An O interstitial defect in orthorhombic IrSi (Pnma) (a further low-energy site, O surrounded by 2 Si and 1 Ir, offset 1.39 Å from the closest undisplaced Si position) was studied in DFT (r2SCAN) (remark: rough, from a coarse k-mesh), where its defect relaxation volume equals 9.7 Å3.
Within DFT (LDA), polar Pca2₁ HfO2 containing Sr on 3.12% of cation sites together with compensating O-site vacancies on 1.56% of O sites (Hf31SrO63 SQS (one configuration), (111) film strained biaxially by -3%, collective polarization reversal, o-t-o path) (remark: not checked against measurements; the tetragonal structure is no minimum here, so the path may pass by others) is found to have a polarization reversal barrier of 59.3 meV per formula unit, a reaction energy of polarization switching, E_final − E_initial, without dopant rearrangement of 45.0 meV per formula unit and a spontaneous polarization P_s (half the switched charge along c) of 57.2 μC/cm2.
(ethylcyclopentadienyl)(pyrrolyl)ruthenium adsorbed on clean Mo(110) (1.12 nm² of surface per supercell) was studied in rev-vdW-DF2//r²SCAN+rVV10 (remark: this method missed its lab check on desorption; the adsorbed molecule has a nearly broken bond), where its ΔE_ads for the molecularly adsorbed state (negative = stable) equals -4.16 eV.
Within rev-vdW-DF2 on r²SCAN+rVV10 geometries, one Hf atom on free-standing graphene with a divacancy whose 4 rim atoms each carry one H (remark: the same calculation in r2SCAN+rVV10 missed its lab check; a lower state that displaces an atom of the sheet isn't counted) is found to have an adsorption energy at the most stable site, relative to the isolated atom (positive = bound) of 3.63 eV and an energy change from an adatom on the pristine sheet to the most stable site of -2.01 eV.
Tetrakis(dimethylamido)hafnium adsorbed on a full inhibitor layer of pyrrole (bound by pyrrole → C4H4N* + ½ H2; 4.7 per nm²) on clean W(110) (1.48 nm² of surface per supercell) was studied in r²SCAN+rVV10, where its nearest molecule-to-inhibitor H-H distance equals 2.02 Å, its Δz of the precursor's Hf from the undisturbed layer's top heavy atom, positive above it equals 1.2 Å and its net Bader charge of the adsorbed molecule equals 0.00 e.
Within RPBE + defect scattering theory, the Al vacancy in cubic PdAl (P2_13) (remark: not checked against measurements) is found to have a dρ_0/dc (c → 0) of 46.3 μΩ cm per at.%.
A Ga atom (neighbours O at 1.87, 1.91, 2.01 and 2.17 Å; nearest metal Ga at 2.73 Å; 1.85 Å from the defect) with the most spin in its sphere at an O vacancy holding one H (charge 0; as H on metal; the missing O was bonded to 3 Ga and 1 Zn; nearest metals Ga at 1.6 Å, Ga at 1.9 Å, Ga at 2.3 Å, Zn at 2.7 Å and Ga at 3.4 Å) in amorphous oxide of Ga and Zn in the atomic ratio 5:1 was studied in DFT (r2SCAN) (remark: not checked against measurements; a learned potential made the glass; this method's Ga and In couplings were 30 to 70% too small in two measured radicals; the isotropic part lacks core polarization; this form is never the stable one in HSE06), where its Fermi contact term of the ⁶⁹Ga nucleus equals 2129 MHz, its smallest-magnitude ⁶⁹Ga A-tensor principal value equals 2063 MHz, its intermediate-magnitude principal component of the gallium-69 hyperfine interaction equals 2065 MHz and its gallium-69 principal hyperfine parameter A of largest magnitude equals 2258 MHz.
Within hybrid DFT (HSE06), Ti on Si's site next to a vacancy of N in β-Si3N4 (P63/m) (charge -3, spin 1, on the N site with 3 Si at a mean 1.74 Å, about Cs symmetry, nucleus: Ti with 3 N at 2.02 to 2.11 Å and 2 Si at 2.48 Å, part of the defect and with the most spin) (remark: the ground state is unsure) is found to have a ∫(ρ↑ − ρ↓) dV over the atom's Voronoi cell of 1.297 electrons, a s-projected spin magnetization within the atom's PAW sphere of 0.012 electrons, a l = 1 component of the spin population in the atom's PAW sphere of 0.039 electrons and a d-projected spin magnetization within the atom's PAW sphere of 1.044 electrons.
Within r²SCAN on r²SCAN+rVV10 geometries, a C atom (bonded to 2 H, N and C) of intact adsorbed BuNH2 on hydroxylated monoclinic HfO2(-111) surface (2.3 terminal OH/nm², 2.3 bridging OH/nm²) (0.76 nm⁻² coverage) is found to have a net Bader charge of the carbon atom in the ground state of 0.31 e, a final-state Bader charge of C, including the core-hole charge of -0.74 e and a screening electrons gained by the adsorbate with the core hole (Bader count, which overstates charge transfer) of 0.13.
An O atom (bonded to 4 In at 2.13 to 2.26 Å) in amorphous In-Zn oxide (In:Zn = 2:1) (defect-free, quenched sample 2) was studied in LAK on r²SCAN geometries (remark: such values missed their lab check; a learned potential made the glass), where its ¹⁷O quadrupole coupling C_Q (eQV_zz/h) equals 4.06 MHz.
A pair made of Ga at a substitutional site and Sn at a substitutional site in Si (charge 0, spin 1/2, about C3v symmetry, nucleus: Si with 4 Si at 2.35 to 2.36 Å, 5.94 Å from the atom with the most spin, mean of 3 alike) was studied in hybrid DFT (HSE06) (remark: probably depends on the cell's size), where its ∫(ρ↑ − ρ↓) dV over the atom's Voronoi cell equals 0.012 electrons, its l = 1 component of the spin population in the atom's PAW sphere equals 0.005 electrons and its d-projected spin magnetization within the atom's PAW sphere equals 0.001 electrons.
Butanethiol adsorbed on a-SiO2 with a Si-CH3 coverage of 4.1 nm⁻² (1.45 nm² of surface per supercell) was studied in transition-state theory on optB88-vdW//r²SCAN+rVV10 (remark: not checked against measurements; one patch of a glass that a learned potential made; the slab may have a lower form), where its Arrhenius activation energy for molecular desorption (250 °C) equals 0.69 eV, its common logarithm of k_des in s⁻¹ for the molecularly adsorbed species leaving intact at 150 °C equals 8.6, its common logarithm of k_des in s⁻¹ for the molecularly adsorbed species leaving intact at 250 °C equals 10.1, its common logarithm of k_des in s⁻¹ for the molecularly adsorbed species leaving intact at 350 °C equals 11.2 and its common logarithm of k_des in s⁻¹ for the molecularly adsorbed species leaving intact at 450 °C equals 11.9.
the gas-phase reaction GeCl3(OEt) → GeHCl3 + MeCHO was studied in PBE0-D3(BJ) (remark: not checked against measurements), where its enthalpy of reaction at 298 K equals 102.3 kJ/mol and its reaction entropy at a temperature of 298 K and a pressure of 1 bar equals 168 J/(mol K).
Within r²SCAN-D4//ωB97X-D3(BJ), gaseous TeCl(NEtMe) (name: chloro(ethylmethylamido)tellurium) (remark: not checked against measurements) is found to have a vertical ionization potential of 7.98 eV, a vertical EA of 0.28 eV, an EA_adiab of 1.63 eV and a vertical detachment energy of the anion of 2.70 eV.
the gas-phase EI fragmentation AsH2(CF3) + e⁻ → [AsH(CF3)]⁺ (rearrangement ion) + H + 2e⁻ was studied in PBE0-D3(BJ)//ωB97X-D3(BJ) (remark: not checked against measurements), where its thermodynamic threshold energy at 0 K equals 11.91 eV.
the aqueous cleavage of the B-N bond of B(OH)2-NHB(NH2)2 (a cluster model of boron nitride) by F⁻ (associative alternative to the lowest reaction path identified, at 1 M etchant with 3 more explicit waters) was studied in ωB97M-V/C-PCM//B3LYP-D4 (remark: this method missed its lab check), where its Gibbs energy of activation at 25 °C taken as the largest increase from the reactants or any preceding minimum equals 85.0 kJ/mol.